Calculated properties

hydroxylated α-cristobalite SiO2(101) (single silanols, 4.9 OH/nm²), band of the Sn-O stretch of OH bonded to Sn (the higher in wavenumber of 2 such; one mode per cell) at the reacting site before the step Sn-O-H* + HfCl4 → Sn-O-HfCl3* + HCl (earlier: SnCl4 binds at O-H and loses Cl as HCl, then H2O replaces the grafted group's Cl with OH, releasing HCl (three times)), cell area 1.6 nm²
functional: PBEsol
remark: not checked against measurements; rough, from few k-points
IR intensity per cell summed over both in-plane directions: 7.3 km/mol